| compound | space group | case | functional | remark | result |
|---|---|---|---|---|---|
| CaMgPb | Pnma | relaxed using the r2SCAN functional, b the shortest axis and c the longest | r²SCAN | its Fermi surface is small, so slight doping could change this greatly | specific Sharvin conductance, (111) plane 0.0103 ×10¹⁵ S/m² |
| wurtzite Al₀.₇₅Sc₀.₂₅N alloyed with La at 16.7% of the cation sites | - | (0001) film, 0% epitaxial strain, one Al₂₈Sc₁₂La₈N₄₈ SQS supercell | r2SCAN+rVV10 | - | average effective coordination number of N 3.4; mean interatomic distance from N to its bonded neighbors 1.971 Å |
| monoclinic hafnium(IV) oxide | - | Niᵢ, charge +1, spin 1/2, about Ci symmetry, nucleus: Ni with 4 O at 1.98 to 1.99 Å and 2 Hf at 2.47 to 2.48 Å, part of the defect and with the most spin | PBEsol on HSE06 geometries | transition-metal guests' couplings missed their lab check; much of the isotropic part may be the PAW potential's error; the orbital term is left out, and may be large | isotropic component of the nickel-61 hyperfine tensor 90.8 MHz |
| α-cristobalite SiO₂(101) surface with 4.9 single silanol groups per nm² | - | C atom (in a molecule with no bond to the surface; bonded to 2 H, O and C; one of 4 alike) of intact adsorbed Si(OEt)4, adsorbed at a surface density of 0.61 × 10¹⁴ per cm² | PBEsol ΔSCF on r2SCAN+rVV10 geometries | not checked against measurements | core-level C 1s binding-energy shift (relative to C bonded to 2 H, O and C in gaseous Si(OEt)4) 0.41 eV |
| gaseous Co(NH2NH)(CO)3 | - | - | PW6B95-D3(BJ)//ωB97X-D3(BJ) | - | E_T − E_S 29.1 kJ/mol |
| GaN (gallium mononitride) | - | Ta_Ga, spin state with total moment 0 μB for defect charge +2 and 1 μB for defect charge +1 | r²SCAN | one charge would lose its carrier to a band; from an extrapolated curve; such barriers missed their lab check, and real ones can be far lower | classical thermal barrier for electron capture from the 1D configuration-coordinate model, starting charge state +2 0.19 eV; Marcus electron-capture barrier, q = +2 0.20 eV; Marcus barrier for hole capture in charge state +1 1.54 eV |
| amorphous Al₂O₃ with 7.2 OH/nm² | - | reaction PH3 → PH2* + H*, in-plane cell area 1.11 nm² | ωB97M-V//r2SCAN+rVV10 | r2SCAN+rVV10 missed its lab check on barriers; includes a surface proton's move; one patch of a glass that a learned potential made; the slab has a lower form | activation energy from the adsorbed state 2.50 eV |
| amorphous Ga-Zn-O with Ga:Zn = 1:2 | - | O atom (bonded to 1 Ga and 3 Zn; 3.62 Å from the defect) at an O vacancy (charge +2; the missing O was bonded to 4 Zn; nearest metals Zn at 2.2 Å, Zn at 2.6 Å, Zn at 3.0 Å, Ga at 3.1 Å and Zn at 3.2 Å) | r²SCAN | such values missed their lab check; a learned potential made the glass | C_Q(¹⁷O) 2.03 MHz; η (EFG) 0.47 |
| gaseous ReBr⁻ | - | sextet, anion of: rhenium monobromide | ωB97X-D3(BJ) | - | ZPE 0.010 eV; harmonic wavenumber (ω_e) 155 cm⁻¹ |
| gaseous Ta(NMe2)3⁻ | - | doublet, anion of: tris(dimethylamido)tantalum | ωB97X-D3(BJ) | the ion is at best metastable | ZPE 6.596 eV |
| wurtzite GaN alloyed with Y at 8.33% of the cation sites | - | (0001) layer biaxially strained by +1%, one quasi-random Ga₄₄Y₄N₄₈ structure, one polar domain | r2SCAN+rVV10 | not checked against measurements | e33 piezoelectric coefficient 1.28 C m⁻²; e31 piezoelectric coefficient -0.43 C m⁻²; e15 piezoelectric coefficient -0.26 C m⁻²; e31,f -0.85 C m⁻² |
| an isolated pair of neutral Li and Kr atoms | - | lowest electronic state found, spin-unrestricted | scalar-relativistic r2SCAN | - | ⟨S**2⟩ at r = 0.35 Å 0.76; ⟨S**2⟩ at r = 0.4 Å 0.76; ⟨S**2⟩ at r = 0.45 Å 0.76; ⟨S**2⟩ at r = 0.5 Å 0.76; ⟨S**2⟩ at r = 0.6 Å 0.76; ⟨S**2⟩ at r = 0.7 Å 0.76 |
| gas-phase dissociation Ru(allyl)I(CO)3⁻ (rearranged) → Ru(allyl)(CO)3 + I⁻ | - | - | ωB97M-V//ωB97X-D3(BJ) | not checked against measurements | dissociation energy at 0 K 0.63 eV |
| single gas-phase pair of neutral Mg and V atoms | - | lowest-energy state found, with respect to the isolated atoms | scalar-relativistic r2SCAN | not checked against measurements | pair interaction energy at an interatomic distance of 0.45 Å 821.7 eV; pair interaction energy at an interatomic distance of 0.5 Å 600.3 eV; pair interaction energy at an interatomic distance of 0.6 Å 346.6 eV; pair interaction energy at an interatomic distance of 0.7 Å 219.9 eV |
| β-phase Si₃N₄(0001) at coverages of 6.0 NH₂ nm⁻² and 6.0 NH nm⁻² | - | reaction N-H* + SiH3(NiPr2) → N-SiH2(NiPr2)* + H2 (first ligand exchange), A_cell = 1.50 nm² | transition-state theory on HSE06-D3(BJ)//r2SCAN+rVV10 with a CCSD(T) cluster correction | r2SCAN+rVV10 missed its lab check on barriers; a higher saddle may lie on the way | log10(k/s⁻¹) from the adsorbed state at 100 °C -7.9; log10(k/s⁻¹) from the adsorbed state at 200 °C -3.7; log10(k/s⁻¹) from the adsorbed state at 300 °C -1.0; log10(k/s⁻¹) from the adsorbed state at 400 °C 0.9 |
| the reaction (CH3)3CNH2* → (CH3)3CNH* + H* on Mo/Si-terminated tetragonal MoSi2(110) | - | - | r2SCAN+rVV10//rev-vdW-DF2 | not checked against measurements | ΔE_rxn (species adsorbed separately) 0.18 eV |
| amorphous In-Ga-Zn-O (In:Ga:Zn = 4:2:3) | - | O atom (bonded to 2 In and 2 Zn; 3.64 Å from the defect) at interstitial H (charge +1; as a hydroxyl; nearest metals Zn at 2.4 Å, Zn at 2.5 Å, Ga at 2.6 Å, In at 2.7 Å and In at 2.8 Å) | HSE06 on r2SCAN geometries | such values missed their lab check; a learned potential made the glass | C_Q(¹⁷O) 2.44 MHz |
| adsorbate-free Mo (110) facet | - | N atom (bonded to H and 2 C, and to Mo of the surface) of intact adsorbed imidazole, adsorbed at a surface density of 0.89 × 10¹⁴ per cm² | RPBE ΔSCF on r2SCAN+rVV10 geometries | its lab check passed, but had no case like this | N 1s BE (vs. E_F, one-point calibration to experiment) 399.77 eV |
| substitutional V on the Mo site in freestanding monolayer 2H-MoTe₂ | - | - | HSE06 | may be a broken-symmetry spin state; such sites, shapes and spins missed their lab check | overall spin moment when the charge is -1 0.0 μ_B |
| single gas-phase pair of neutral Be and Nb atoms | - | energy: CM frame, scattering: classical, potential: repulsive part, state: lowest found | scalar-relativistic PBE0 | not checked against measurements | cross section for momentum transfer at an energy of 100 eV 2.23 Å²; cross section for momentum transfer at an energy of 300 eV 1.20 Å²; cross section for momentum transfer at an energy of 1000 eV 0.529 Å²; cross section for momentum transfer at an energy of 3000 eV 0.212 Å² |
| AlEt3 adsorbed on hydroxylated hexagonal La2O3(0001), with 10.0 OH per nm² | - | coverage 0.83 × 10¹⁴ cm⁻², molecular state | ωB97M-V//r2SCAN+rVV10 | not checked against measurements; one of several forms of this termination; counts from the monomer, though the vapour can be largely dimers; the surface is metastable, as it has a lower form | energy of adsorption, negative when adsorption is favorable -2.45 eV |
| S vacancy near the interface between amorphous SiO₂ and monolayer MoS₂, SiO₂ on top | - | 1.5 Å into the 2D MoS₂ monolayer from interface 2, 3 Mo nearest neighbours | HSE06+D3(BJ) | one site in one model; the defect moves or rebonds away from this site; a broken-symmetry spin state | total spin magnetisation in charge state -1 1 μ_B; shortest Mo···Mo separation across the vacancy, charge state -1 3.09 Å; largest Hirshfeld atomic magnetic moment, on Mo, in charge state -1 0.61 μ_B |
| rearranged form of fluorinated rutile TiO2(110), with terminal F and bridging F, after replacing 0.9 O per nm² by 2 F each | - | 1.15 nm² slab cell | RPBE//r2SCAN+rVV10 | sensitive to the slab's thickness | vacuum-level shift ΔE_vac from the unmodified surface, with the slab-interior potential as reference 0.20 eV |
| β-phase ZrF₄(1̄11) | - | ligand transfer F* + Hacac → acac* + HF, which hands acac to a top Zr atom (originally bonded to 6 F), 1.80 nm² slab cell | HSE06-D3(BJ)//r2SCAN+rVV10 | r2SCAN+rVV10 missed its lab check on barriers; a higher saddle may lie on the way; the barrier may be largely the molecule's release from another site | activation barrier relative to the adsorbed state 1.06 eV; TS energy relative to separated reactants -0.40 eV; activation energy of the reverse reaction, measured from the adsorbed products 0.09 eV; overall activation energy with desorption included, taken as the largest climb from any state to a later one 1.06 eV |